{"formula": "ordered PbZr0.25Ti0.75O3", "sg": "I4mm", "case": "(100) surface, top layer half a layer of Pb4O4, then ZrTi3O8", "xc": "r2SCAN", "average surface stress (fxx + fyy)/2 (positive in tension) [N/m]": 1.4}
{"formula": "intermetallic CaZn5", "sg": "P6/mmm", "case": "(10-10) surface, top layer half a layer of CaZn, then Zn", "xc": "r2SCAN", "average surface stress (fxx + fyy)/2 (positive in tension) [N/m]": 0.8}
{"formula": "intermetallic MgRh4", "sg": "I4/m", "case": "(101) surface, top layer half a layer of Mg, then Rh", "xc": "r2SCAN", "average surface stress (fxx + fyy)/2 (positive in tension) [N/m]": 2.0}
{"formula": "TiCu2", "sg": "Cmcm", "case": "(100) surface, ending in Cu over Ti", "xc": "r2SCAN", "average surface stress (fxx + fyy)/2 (positive in tension) [N/m]": 2.5}
{"formula": "uranium manganese silicide (UMn2Si2)", "sg": "I4/mmm", "case": "(001) surface, top layer half a layer of U, then Si", "xc": "r2SCAN", "average surface stress (fxx + fyy)/2 (positive in tension) [N/m]": 0.1}
{"formula": "potassium sodium nickel fluoride (K2NaNiF6)", "sg": "I4/mmm", "case": "(110) surface, top layer half a layer of K, then F", "xc": "r2SCAN+U", "average surface stress (fxx + fyy)/2 (positive in tension) [N/m]": -0.8}
{"formula": "CrV3Se6", "sg": "P-1", "case": "(30-2) surface, ending in CrV3Se6 over CrV3Se6", "xc": "r2SCAN", "average surface stress (fxx + fyy)/2 (positive in tension) [N/m]": -0.1}
{"formula": "La6P5F", "sg": "C2/m", "case": "(131) surface, top layer La6P5F, then La6P5F", "xc": "r2SCAN+rVV10", "average surface stress (fxx + fyy)/2 (positive in tension) [N/m]": 0.7}